DFT-r2SCAN run on tetragonal Co1 H5 Sr2 in I4mm, tetragonal finished: energy separation between the two highest valence bands = 1.27 eV
DFT-r2SCAN run on Pd4Te in Fdd2 finished: DOS at the Fermi level = 0.65 per eV per atom